First-principles data

RPBE at r2SCAN's lattice gives a H interstitial neighboring an O-site vacancy in monoclinic HfO₂ in P2₁/c (charge +1, at a 3-fold site of O, C1 symmetry) (remark: the H fills the vacancy) a mean distance from H to 2 Hf neighbours (for the defect's H) of 2.124 Å.